First-principles data

According to r2SCAN+rVV10, SiH2Br2 adsorbed on α-cristobalite SiO2(101) with 4.9 × 10¹⁴ single silanols per cm² (undissociated, 0.61 molecules/nm²) has a shortest O-H···Br hydrogen bond length, from surface H to acceptor Br of 2.52 Å, a largest Br-Si bond length change upon adsorption of 0.021 Å and a largest Si-H bond length change upon adsorption of -0.003 Å.